DFT results

Task: estimate the PBEsol result for CrBiMoSb$_{3}$ [Pm, no. 6].
Answer: d$_{min}$(Mo–first shell) 2.708 Å and longest Mo–neighbour distance in the first coordination sphere 2.815 Å

Q: What does r2SCAN+D3(BJ) give for ordered MoS0.25Se0.25Te1.5 [Pm]?
A: The d$_{min}$(Mo–first shell) is 2.432 Å and the longest Mo–neighbour distance in the first coordination sphere is 2.721 Å.

Q: What does rVV10 give for ZrMo$_{3}$Te$_{8}$ [Pm, no. 6]?
A: The d$_{min}$(Mo–first shell) is 2.741 Å and the longest Mo–neighbour distance in the first coordination sphere is 3.107 Å.

Task: estimate the PBEsol result for WMo7 [P2/m].
Answer: d$_{min}$(Mo–first shell) 2.708 Å and longest Mo–neighbour distance in the first coordination sphere 2.716 Å

Task: estimate the r2SCAN+D3(BJ) result for WMo$_{3}$Se$_{3}$Te$_{5}$ [Pm, no. 6].
Answer: d$_{min}$(Mo–first shell) 2.605 Å and longest Mo–neighbour distance in the first coordination sphere 2.903 Å

Task: estimate the PBE+D3(BJ) result for W$_{2}$Mo$_{2}$S$_{5}$Se$_{3}$ [Pm, no. 6].
Answer: d$_{min}$(Mo–first shell) 2.400 Å and longest Mo–neighbour distance in the first coordination sphere 2.530 Å

Task: estimate the PBEsol result for Mo$_{4}$Re [C2/m, no. 12].
Answer: d$_{min}$(Mo–first shell) 2.667 Å and longest Mo–neighbour distance in the first coordination sphere 2.720 Å

Q: What does r2SCAN+D3(BJ) give for W$_{3}$MoS$_{6}$Te$_{2}$ [Pm, no. 6]?
A: The d$_{min}$(Mo–first shell) is 2.406 Å and the longest Mo–neighbour distance in the first coordination sphere is 2.701 Å.

Task: estimate the LDA result for TaMo$_{5}$ [P2/m, no. 10].
Answer: d$_{min}$(Mo–first shell) 2.654 Å and longest Mo–neighbour distance in the first coordination sphere 3.183 Å

Q: What does PBE+D3(BJ) give for NbWMo2S8 [Cm]?
A: The d$_{min}$(Mo–first shell) is 2.404 Å and the longest Mo–neighbour distance in the first coordination sphere is 2.416 Å.

Task: estimate the PBEsol result for Mo3CrN4 [P2/m] (remark: doubtful).
Answer: d$_{min}$(Mo–first shell) 2.104 Å and longest Mo–neighbour distance in the first coordination sphere 2.187 Å

Q: What does PBE+D3(BJ) give for Nb2WMoS8 [Cm]?
A: The d$_{min}$(Mo–first shell) is 2.407 Å and the longest Mo–neighbour distance in the first coordination sphere is 2.417 Å.

Task: estimate the LDA result for NbW2MoSi8 [P2/m].
Answer: d$_{min}$(Mo–first shell) 2.604 Å and longest Mo–neighbour distance in the first coordination sphere 2.624 Å

Q: What does rev-vdW-DF2 give for ZrMoS$_{4}$ [P2/m, no. 10]?
A: The d$_{min}$(Mo–first shell) is 2.451 Å and the longest Mo–neighbour distance in the first coordination sphere is 2.452 Å.

Task: estimate the rev-vdW-DF2 result for CrMoO$_{6}$ [P2$_{1}$/m, no. 11].
Answer: d$_{min}$(Mo–first shell) 1.685 Å and longest Mo–neighbour distance in the first coordination sphere 1.920 Å

Q: What does PBE+D3(BJ) give for MoReP$_{2}$Cl$_{2}$ [Cm, no. 8]?
A: The d$_{min}$(Mo–first shell) is 2.405 Å and the longest Mo–neighbour distance in the first coordination sphere is 2.496 Å.

Q: What does PBE+D3(BJ) give for Mo2SSe2Te [Cm]?
A: The d$_{min}$(Mo–first shell) is 2.417 Å and the longest Mo–neighbour distance in the first coordination sphere is 2.703 Å.

Task: estimate the LDA result for MoPt$_{5}$ [Cm, no. 8].
Answer: d$_{min}$(Mo–first shell) 2.688 Å and longest Mo–neighbour distance in the first coordination sphere 2.833 Å

Task: estimate the PBEsol result for W$_{2}$Mo$_{5}$ [C2/m, no. 12].
Answer: d$_{min}$(Mo–first shell) 2.715 Å and longest Mo–neighbour distance in the first coordination sphere 2.724 Å

Task: estimate the PBEsol result for Na$_{2}$VMoO$_{4}$ [C2/m, no. 12] (remark: doubtful).
Answer: d$_{min}$(Mo–first shell) 2.086 Å and longest Mo–neighbour distance in the first coordination sphere 2.106 Å

Task: estimate the PBEsol result for Ta$_{2}$Nb$_{2}$Mo$_{2}$C$_{3}$ [C2/m, no. 12].
Answer: d$_{min}$(Mo–first shell) 2.131 Å and longest Mo–neighbour distance in the first coordination sphere 2.139 Å

Q: What does PBE+D3(BJ) give for W$_{3}$MoS$_{2}$Te$_{6}$ [Pm, no. 6]?
A: The d$_{min}$(Mo–first shell) is 2.415 Å and the longest Mo–neighbour distance in the first coordination sphere is 2.820 Å.

Task: estimate the r²SCAN result for NbMo$_{5}$N$_{6}$ [C2/m, no. 12].
Answer: d$_{min}$(Mo–first shell) 2.154 Å and longest Mo–neighbour distance in the first coordination sphere 2.226 Å

Task: estimate the PBE+D3(BJ) result for W2Mo2SeTe7 [Pm].
Answer: d$_{min}$(Mo–first shell) 2.531 Å and longest Mo–neighbour distance in the first coordination sphere 2.847 Å